compound, symmetry, theory, remark, "energy of mixing ΔE_mix (reference states: Y2Ga2Se and Y2In2Se, both in space group R-3m) [meV/atom]"
GaInY2Se, Cm, DFT-PBEsol, doubtful: two programs disagree under PBEsol, 13.43
Y4InGa3Se2, Pm, DFT (LDA), doubtful: it includes the strain energy of another functional's geometry, 12.03